Simulation summary

| formula | space group | system | method | remark | magnetic moment per atom [Bohr magnetons per atom] | measured |
|---|---|---|---|---|---|---|
| rhombohedral Ru₃Nb₂N₅ | R-3m, rhombohedral | constrained to the Ti₃Nb₂N₅ lattice | GGA-PBE | doubtful | 0.17 | - |
| hexagonal MoCoGe | P-62m, hexagonal | - | DFT-LDA | - | 0.17 | - |
| cubic Ni₂AlO₄ | Fd-3m, cubic | - | DFT-LDA | - | 0.43 | - |
| monoclinic LiCrW₂O₈ | C2/c, monoclinic | - | r²SCAN | - | 0.25 | - |
| Mn4SeTe3 | P4mm | - | vdW-DF-cx | not the ground state | 0.76 | - |
| cubic Mn₃PdN | Pm-3m, cubic | constrained to the Mn₃NiN lattice | GGA-PBE | - | 0.00 | - |
| orthorhombic MnPd₂ | Pnma, orthorhombic | under uniaxial strain of +1% in the [001] direction | GGA-PBEsol | - | 0.00 | - |
| cubic VNiSi | F-43m, cubic | constrained to the TaNiSi lattice | DFT-LDA | - | 0.31 | - |
| orthorhombic CrGe₂S₃ | Immm, orthorhombic | uniaxial strain ∥ [001]: +2.4%, transverse dimensions constant | GGA-PBEsol | - | 0.67 | - |
| tetragonal Fe₂Pt₃Pd₃ | P4mm, tetragonal | constrained to the Fe₂Pt₃Ni₃ lattice | r²SCAN | - | 1.07 | - |
| cubic LaFeO₃ | Pm-3m, cubic | - | r²SCAN | - | 0.73 | LaFeO3 (orthorhombic perovskite, Pnma): saturation moment per atom = 0.0088 μB (single crystal, in a saturating field, weak ferromagnetic moment of canted antiferromagnet) |
| Cr2PBi | P-6m2 | - | PW91 | - | 1.48 | - |